Computed values

* SrAg2Te2(10-11) in P-3m1, slab thickness = 14.2 Å: HISS ionization potential 5.00 eV
* NiF3 (nickel trifluoride), (11-20) surface slab, ~10 Å thick: HSE03 ionization potential 10.01 eV
* PbCdOCl2(010) in P21/c, slab thickness = 12.1 Å: HSEsol ionization potential 7.88 eV
* Hf3S3Se2Te, neutral Te-on-S antisite in a sheet, 36-atom cell: AM05 (remark: doubtful) ionization potential 5.47 eV